We ran GLLB-SC on orthorhombic SnSiO4 (No. 31) and found that its theoretical smallest direct gap is 3.867 eV.